DFT results

orthorhombic Ag2SO4 in Fddd by revPBE -> lattice parameter a 5.373 Å, b-axis length 11.988 Å, c lattice constant 15.082 Å [measured: a = 5.82 Å (oF56, on the paper's own axes)]